DFT results

gas-phase dissociative ionization e⁻ + GaMe(NMe2)2 → Ga(NMe2)2⁺ + CH3 + 2 e⁻ / PBE0-D3(BJ)//ωB97X-D3(BJ) (remark: not checked against measurements) / thermochemical onset at 0 K 9.41 eV
pristine Ru(0001), reaction Ru(tmm)(CO)3 → Ru(tmm)(CO)2* + CO* (Ru(tmm)(CO)3 = tricarbonyl(trimethylenemethane)ruthenium) at a full inhibitor layer of trichloro(propyl)silane (bound by Si(nPr)Cl3 → SiC3H7Cl* + 2 Cl*; 1.3 per nm²), less one molecule per cell,, cell footprint 1.57 nm², gas pressure set to 10 Pa / transition-state theory on rev-vdW-DF2//r²SCAN+rVV10 (remark: not checked against measurements; the inhibitors move aside, over an unknown barrier; with estimated vibrations) / E<sub>a</sub>(from adsorbed state, 250 °C) in the Arrhenius rate law 0.03 eV / log10 of the first-order rate constant for reaction of the adsorbed species, in s⁻¹, at 250 °C 12.8 / log10 of the rate constant of the reverse reaction in s⁻¹ at 250 °C 11.0 / log10(r<sub>fwd</sub> / s⁻¹) per site at 250 °C, reverse reaction neglected 4.2
Al single atom + 2 V_Se (adjacent, both top layer) in free-standing 1H-WSe<sub>2</sub> monolayer / RPBE on r²SCAN+rVV10 geometries (remark: not checked against measurements) / penetration barrier from above, relative to the landing site 2.59 eV / E<sub>b</sub>(bottom→top) through the sheet, referenced to the landing site 1.80 eV
nickel monosilicide (Pnma, orthorhombic), interstitial Co diffusion, short axis b, intermediate axis a, long axis c / r²SCAN / Q<sub>B</sub>(Co, TS) from Bader charge analysis -0.77 e / magnetic moment of Co at the transition state 0.0 Bohr magnetons / defect relaxation volume in the saddle-point configuration 15.4 Å3 / shortest Co-Si interatomic distance at the saddle point 2.06 Å / shortest Co-Ni interatomic distance at the saddle point 2.48 Å
zinc-blende SiGe, H<sub>i</sub>–O<sub>i</sub> complex, an ordered alloy, charge +1, C1 symmetry, local vibrational mode: the 3rd highest of 5 found about its light atoms / r²SCAN (remark: further local modes may be missing) / mode kinetic energy fraction on the defect O 0.72 / kinetic energy distribution (KED) fraction for one silicon atom 1.72 Å from the defect's oxygen 0.24 / mode kinetic energy fraction on the defect H 0.04 / vibration angle of the defect's O atom from a ⟨111⟩ direction 10 deg
a-InGaZnO (In:Ga:Zn = 10:1:1), metal atom (of those within 4 Å) whose 1s level changes most at an O vacancy (charge +2) / LAK ΔSCF on r²SCAN geometries (remark: not checked against measurements; a learned potential made the glass; without the cell's charged background, about 0.2 eV higher per unit of positive charge; some sites aren't minima in HSE06; some sites include a lasting rearrangement of the glass) / site-averaged In 3d CLS (16 In sites, site BE minus mean In BE in the defect-free film) 0.40 eV / lowest shift in In 3d core-electron binding energy (ΔCEBE) among 16 indium sites, measured from the indium mean in the defect-free film -0.09 eV / In 3d chemical shift with respect to the average In 3d binding energy in the defect-free film, highest of 16 sites where that atom is indium 1.01 eV
interstitial H<sub>2</sub> molecule in a-InGaZnO of composition In:Ga:Zn = 3:1:1, Fermi level at the bottom of the conduction band, with H<sub>2</sub> gas as the reference state / HSE06 (relaxed in HSE06) (remark: a learned potential made the glass; not checked against measurements) / site-to-site scatter (one standard deviation) of formation energies beside voids, with H<sub>2</sub> remaining whole in charge state 0 0.10 eV
Ga<sub>9</sub>Pd<sub>2</sub>Lu<sub>3</sub> (Immm, orthorhombic), relaxed using the r2SCAN functional, a the shortest axis and c the longest / LAK / average Fermi velocity 6.49 ×10⁵ m/s
freestanding HfO<sub>2</sub> membrane with (110) faces and 6 cation layers, derived from the tetragonal P42/nmc polymorph, orientation referred to a 3.6 Å × 3.6 Å × 5.2 Å cell, in-plane strain ε<sub>xx</sub> = ε<sub>yy</sub> = -3%, uncovered faces / r²SCAN+rVV10 (remark: not checked against measurements; it may have no barrier to the lower form; only metastable) / surface energy per unit area (mean of both faces, relative to the equally strained crystal) 2.1 J m-2 / energy relative to the unstrained bulk monoclinic (P21/c) phase 749.2 meV per cation / E<sub>rel</sub> with respect to the lowest minimum located for this film 126 meV per cation / magnitude of the vacuum potential step across the slab 0.00 eV
one In atom on a free-standing 1H-MoS<sub>2</sub> sheet with a MoS3 vacancy complex cut from the top side, three S neighbours of the missing Mo being absent, adsorbed from above, 77-atom sheet supercell / r²SCAN+rVV10 / E<sub>HOMO</sub> − E<sub>vac</sub> (atom side) -5.36 eV / absolute LUMO level on the vacuum scale, atom side -4.90 eV
alpha-aluminum oxide (R-3c, rhombohedral), F<sub>O</sub>–F<sub>O</sub> complex, ground-state structure at each charge state q / DD-r²SCAN (remark: not checked against measurements) / relaxation volume of the defect with charge -2, electron chemical potential at the VBM 14.3 Å3 / relaxation volume ΔV<sub>rel</sub> of the -2 charge state, Fermi energy at the conduction band edge -1.8 Å3 / strain derivative of the defect formation energy, dE_f/dε, for biaxial tension in the (001) plane, q = -2, E<sub>F</sub> at the VBM -641 meV/% / strain derivative of the defect formation energy for uniaxial stress along [100] (tensile strain positive), charge state -2, E<sub>F</sub> at the VBM, minimum over defect orientations -305 meV/% / formation energy change per unit tensile strain under [100] uniaxial stress, highest value over orientations, q = -2, E<sub>F</sub> at the valence band maximum -115 meV/%
scandium trialuminide (Pm-3m, cubic), O<sub>i</sub> defect, p(O<sub>2</sub>) = 1 bar, compound formation neglected / PBEsol on rescaled r²SCAN geometries (remark: not checked against measurements; beyond the dilute limit, so only a formal value) / log₁₀ c<sub>eq</sub> (dissolved O atoms per host atom, T = 100 °C) 34.3 / log₁₀ c<sub>eq</sub> (dissolved O atoms per host atom, T = 400 °C) 17.0 / log₁₀ c<sub>eq</sub> (dissolved O atoms per host atom, T = 800 °C) 9.1
reaction Mo((CH3)3CN)(N(CH3)2)* → Mo((CH3)3CN)* + N(CH3)2* on Mo(110) / harmonic transition-state theory on r²SCAN+rVV10//rev-vdW-DF2 (remark: the same calculation in rev-vdW-DF2 missed its lab check on barriers; a bond is so stretched that an adsorbate may be little more than its pieces; a ligand is bound by another atom than usual) / log₁₀(k_−1/s⁻¹), reverse step, per site with θ = 1 for each reacting adsorbate, T = 300 °C 6.0
reaction Rh(Cp)* + O* → Rh* + cyclo[CH(O)CHCHCHCH]* on Rh(211) / rev-vdW-DF2 (remark: this method puts whole depositions too far uphill) / reaction energy with each species adsorbed separately 1.03 eV
fcc Cu(111) / fluorite AuAl2(110) junction, layers listed bottom to top, 14:3 commensurate supercell, up to 1.5% strain, close-packed directions misaligned by 4° between successive crystals / r²SCAN + Landauer transport (remark: this method missed its lab check on sharp joins of pure metals; an idealized interface) / area-normalized resistance 0.659 fΩ m² / mean electron reflection probability for incidence from the lower Cu 50.5 % / average electron reflection probability on incidence from the upper AuAl<sub>2</sub> 22.3 % / Landauer conductance divided by cross-sectional area 0.5532 ×10¹⁵ S/m²
α-cristobalite SiO<sub>2</sub>(101) terminated by 4.9 non-geminal single silanol groups per nm², reaction O-H* + B2H6 → O-B2H5* + H2 (first ligand exchange), cell cross-section 1.63 nm² parallel to the surface / r²SCAN+rVV10 (remark: other bonds change too) / zero-point energy correction to the activation energy from the adsorbed state -0.02 eV / ZPE correction to the transition state energy, referenced to the separated reactants 0.02 eV / zero-point vibrational contribution to the energy of reaction, from isolated reactants to isolated products -0.25 eV
β-Si3N4(0001) with 6.0 NH2 and 6.0 NH per nm², gain peak (mostly the antisymmetric N-H stretch of hydrogen-bonded NH2 bonded to Hf and Si) in the infrared difference spectrum (after less before, reacting groups only, field normal to the surface, 20 cm-1 line width) of the step N-H* + Hf(OMe)4 → N-Hf(OMe)3* + MeOH, 1.5 nm² cell / r²SCAN+rVV10 (remark: not checked against measurements; the product may have lower forms) / infrared intensity per cell of a single line as high as the gain peak 19 km/mol
butanal adsorbed on Si(100)-(2×1), with one OH and one H on each dimer, and every OH on the same side of the row, molecularly adsorbed at 0.85 per nm² / ωB97M-V//r²SCAN+rVV10 (remark: not checked against measurements; at best metastable, as a reacted form is lower in r2SCAN+rVV10) / E<sub>ads</sub> (negative for stable adsorption) -0.68 eV
gas-phase reaction HF + cyclo[OSiH2OSiH2OSiH2OSiH2] → HOSiH2OSiH2OSiH2OSiH2F, second reactant: a molecular model of a siloxane ring of four Si; surface modeled: silica / PBE0-D3(BJ)//ωB97X-D3(BJ) (remark: not checked against measurements) / enthalpy change of the reaction at 298 K -38.9 kJ/mol
W(110)-supported Pd5 cluster, most stable cluster geometry obtained, surface reaction not included / r²SCAN+rVV10 (remark: this method missed its lab check; this method wrongly makes the bulk metal magnetic) / formation energy per atom relative to the bulk metal -0.72 eV
reaction Si3H8* + I* → SiH3SiH2SiH2* + HI* on Si-terminated ZrSi2(021) (axes c < a < b) / rev-vdW-DF2 (remark: not checked against measurements; a pose with a barely broken bond is lower) / reaction energy with each species adsorbed separately 0.55 eV
amorphous InGaZnO4 (cooled at 270 K/ps), O atom (bonded to 1 In and 2 Ga; 3.47 Å from the defect) at an O vacancy holding one H (charge +1; as H on metal; the missing O was bonded to 2 In and 1 Ga; nearest metals Ga at 1.9 Å, In at 2.1 Å, In at 2.5 Å, Ga at 3.5 Å and In at 3.5 Å) / HSE06 on r²SCAN geometries (remark: such values missed their lab check; a learned potential made the glass) / ¹⁷O quadrupole coupling constant (C_Q) 5.68 MHz
Co(0001) with 1.2 Br per nm² on its terrace, etch step *Co + *Br → CoBr(g) (the Co is an adatom, and takes Br from the terrace), 0.84 nm² cell / rev-vdW-DF2//r²SCAN+rVV10 (remark: not checked against measurements; the product is barely a minimum) / ΔE<sub>rxn</sub> (to adsorbed products) 0.29 eV
slab model of the orthorhombic Pca21 ZrO<sub>2</sub> (100) surface (free-standing, 6 cation layers), polar axis along c, under -3% biaxial strain, clean surfaces / r²SCAN+rVV10 (remark: not checked against measurements) / polar displacement at the film center normalized to the bulk value (along the bulk polar direction) 84 % / magnitude of the lateral cation–anion polar displacement at the film's mid-thickness 0.295 Å / magnitude of the out-of-plane cation–anion polar displacement at the film center 0.000 Å
clean (100)-oriented TiN surface, C atom (bonded to 2 N, and to Ti of the surface) of intact adsorbed 1,3-dimethylimidazol-2-ylidene, surface coverage 0.86 nm⁻² / r²SCAN on r²SCAN+rVV10 geometries (remark: the hole is probably overscreened in this small cell) / Bader atomic charge q(C) in the core-hole final state, hole charge counted -0.23 e / adsorbate Bader electron gain in the core-hole state (overstates charge transfer) 1.01
N on O's site in amorphous In-Ga-Zn oxide (In:Ga:Zn = 4:1:1), at an O site originally bonded to Zn at 2.02 Å, In at 2.16 Å, In at 2.16 Å, In at 2.39 Å / HSE06 (remark: a learned potential made the glass; not checked against measurements, and a related check on crystals missed; one site in one model) / (1-/1+) charge transition level above the VBM 1.48 eV
V_O near the a-HfO<sub>2</sub>/a-InGaZnO<sub>4</sub> interface, 6.7 Å into the amorphous InGaZnO4 from interface 2, total charge +1, reaction: H in the O vacancy → the vacancy + H on a nearby anion / r²SCAN (remark: one path at one site in one model; only H's modes are counted; not checked against measurements) / ΔE<sub>ZPE</sub>‡ (forward, H) -0.068 eV / zero-point energy of the transition state minus that of the reactant state, with deuterium -0.048 eV / zero-point vibrational energy correction to the reverse activation barrier, ordinary hydrogen (¹H) -0.184 eV / ZPE(transition state) − ZPE(final state) for deuterium -0.130 eV / zero-point energy correction to the reaction energy, with hydrogen 0.116 eV / change in reaction energy due to zero-point energy, deuterated 0.082 eV
tungsten disilicide (I4/mmm, tetragonal), free-standing wire, 0.77 nm across and running along [001],, wire stoichiometry W<sub>9</sub>Si<sub>18</sub>, 27 atoms in the 1D unit cell / RPBE on rescaled r²SCAN geometries (remark: this method missed its lab check on elements' work functions; run without spin, though it may be magnetic) / workfunction ϕ 4.48 eV
monoclinic (P21/c) HfO2 with La on 6.25% of the cation sites, Gd on 6.25% of the cation sites and compensating vacancies on 3.12% of the O sites, stress-free, one quasi-random Hf28La2Gd2O62 cell / r²SCAN (remark: not checked against measurements) / relative energy (polar Pca2_1 phase = 0) -24.7 meV per formula unit
amorphous In-Zn mixed oxide with a molar In-to-Zn ratio of 1:1, O atom (bonded to 2 In and 2 Zn at 2.02 to 2.20 Å) (the lower in coupling of 2 such), sample 1, generated by quenching, no defect introduced / LAK on r²SCAN geometries (remark: such values missed their lab check; a learned potential made the glass) / ¹⁷O quadrupole coupling constant (C_Q) -3.03 MHz
a-InGaZnO (In:Ga:Zn = 1:4:1), O atom (bonded to 2 In and 2 Ga; 2.46 Å from the defect) at an O vacancy holding two H (charge +2; as one H on metal and a hydroxyl; the missing O was bonded to 1 In and 2 Ga; nearest metals Ga at 1.6 Å, Ga at 2.0 Å, In at 2.6 Å, Ga at 3.2 Å and Ga at 3.3 Å) / LAK on r²SCAN geometries (remark: such values missed their lab check; a learned potential made the glass; the sign means little, as η is near 1) / ¹⁷O quadrupole coupling constant (C_Q) 1.44 MHz
freestanding (-101)-oriented monoclinic Hf<sub>0.5</sub>Zr<sub>0.5</sub>O<sub>2</sub> (P21/c) thin film with a thickness of 16 cation layers, Hf and Zr alternating from plane to plane, clean and uncapped / PBEsol on r²SCAN+rVV10 geometries (remark: not checked against measurements) / surface energy per unit area (mean of both faces) 1.4 J m-2 / energy difference E − E<sub>m</sub> (m: bulk monoclinic P21/c phase) 193.4 meV per cation / magnitude of the vacuum potential step across the slab 0.00 eV